Calculated properties

[GGA-PBE] La₂Ta₂O₉ (space group C2/m) (remark: doubtful: it includes the strain energy of another functional's geometry): E_form = -2.80 eV per atom